LuAlTa2O8 (lutetium aluminum tantalum oxide) (P2) | DFT (r2SCAN) | mean distance from Lu to its 8 nearest neighbours 2.439 Å | mean distance from Al to its 8 nearest neighbours 2.272 Å